Calculations on SrZn3Al4 in P4/mmm, No. 123 with r²SCAN yield an occupation n_3d per Zn atom of 9.9, an occupied Zn 3d band center relative to the Fermi level of -7.72 eV, an occupation n_3p per Al atom of 2.6 and an occupied Al 3p band center relative to the Fermi level of -3.24 eV.